Calculations on tetragonal MgPb3S2SeTe (No. 107) (+0.8% strain applied along the [110] axis) with MS1 yield an onset of strong absorption (10 per μm) of 1.605 eV, a reflectance at 589 nm of 46.33 %, a refractive index at 589 nm of 4.640, an extinction coefficient at 589 nm of 1.665, a refractive index at 193 nm of 1.256 and an extinction coefficient at 193 nm of 1.833.